Simulation summary

BaCaGa6SiGe (space group Amm2) | r2SCAN | mean distance from Ca to its 18 nearest neighbours: 3.481 Å